First-principles data

Compound; Symmetry; System; Method; V/N [Å^3/atom]
hexagonal ZrTaNb2N4; #187; -1.5% uniaxial strain parallel to [0001]; PET-MAD-S 1.6 (machine-learned potential); 10.9
monoclinic Ga3Al3NAs5; #6; -2.4% uniaxial strain parallel to [001]; DFT-PBEsol; 20.0